With MACE-MPA-0 (machine-learned potential), we obtain for delafossite CuInO2 in R-3m a formation energy per atom of -1.3 eV per atom.

With PET-OMAD-S (machine-learned potential), we obtain for PbSnHgS3 in I4mm a formation energy per atom of -0.4 eV per atom.